Calculated properties

Within SCAN, tetragonal TaCo₂Al₅ [I4/mmm, No. 139] (at 6 GPa) is found to have a density of states within about 0.2 eV of the Fermi energy of 0.150 states/eV per atom.

Within DFT-r2SCAN, Ba2Sc2O5 [Pbam] (at 4 GPa) is found to have a calculated E_g (direct) of 3.322 eV.

Within DFT-PBEsol, rhombohedral MgHg₃S₄ [R3m, No. 160] (+3% biaxial strain in the (11-20) plane) is found to have a strain energy of 11.54 meV atom⁻¹ and an average of the two in-plane principal stresses (tension taken as positive) of 2.548 GPa.

orthorhombic Au₃PSe₄ [Pmn2₁, No. 31] was studied in AM05, where its formation energy from the elements equals 0.14 eV per atom.

cubic Nb₆NiGa [Pm3̄, No. 200] was studied in SevenNet-0 (machine-learned potential), where its lowest q = 0 optical phonon frequency ν_opt (minus sign if imaginary) equals 92.11 cm^-1.

monoclinic Mn₆Fe₃Co₂Ni [Cm, No. 8] (Cm order with 33% unlike pairs) was studied in MEAM (force field), where its E − E(Cm order, 67% unlike pairs) equals 0.207 meV atom⁻¹.

Within MEAM (force field), orthorhombic FeCoNi₄ [Pmmm, No. 47] is found to have a G_H of 84.88 GPa, a VRH Young's modulus of 221.3 GPa, a Voigt-Reuss-Hill Poisson ratio ν_VRH of 0.304, a longitudinal wave speed c_L in a polycrystal of 5.899 km/s, a transverse sound velocity v_t of the polycrystalline aggregate of 3.132 km/s and a Θ_D (elastic) of 466.0 K.

tetragonal ZrPd₂Co [P4/mmm, No. 123] was studied in SCAN+rVV10, where its density of states within about 0.2 eV of the Fermi energy equals 0.394 states/eV per atom, its mean Fermi speed equals 3.264 10⁵ m/s, its spin polarization near the Fermi level equals -85.06 % and its max. atomic spin moment m_s equals 1.266 Bohr magnetons.

Within EAM (force field), tetragonal Ta₃Co₂ [I4/mmm, No. 139] is found to have a stiffness matrix element C11 of 143.7 GPa, a stiffness matrix element C12 of 143.8 GPa, a stiffness matrix element C13 of 138.2 GPa, a stiffness matrix element C33 of 219.5 GPa and a stiffness matrix element C44 of 57.90 GPa.

tetragonal Sc₅IrIn₄ [P4/mmm, No. 123] was studied in MS0, where its density of states within about 0.2 eV of the Fermi energy equals 0.749 states/eV per atom.

Pt3ZrTeSe7 [P3m1] was studied in r²SCAN+rVV10, where its density of states within about 0.4 eV of the Fermi energy equals 0.230 states/eV per atom.

Within DFT-PBEsol, hexagonal CeZnCd [P6₃/mmc, No. 194] (on the lattice of CeZnIn) is found to have an average nearest-neighbor distance of 2.914 Å and a ⟨d_NN⟩ (Cd site, 3-fold coordination) of 2.751 Å.

Within r²SCAN+D3(BJ), hexagonal xenon (Xe) [P6₃/mmc, No. 194] (at 6 GPa) is found to have a volume per atom of 39.2 A^3/atom.

tetragonal WCo₃Si₅ [I4̄m2, No. 119] (+0.8% biaxial strain in the (001) plane) was studied in HISS+SOC, where its density of states within about 0.2 eV of the Fermi energy equals 0.202 states/eV per atom.

orthorhombic Hf₃GeO₈ [Cmmm, No. 65] was studied in DFT-PBEsol, where its calculated band gap equals 1.34 eV.

Within PBEsol+DMFT, Co6PtNi [C2/m] (+1.2% uniaxial strain along [100]) is found to have a max. long-lived d moment (PM state) of 0.930 Bohr magnetons, a highest instantaneous on-site magnetic moment of the d electrons of 1.664 Bohr magnetons and a mass enhancement m*/m of 2.381.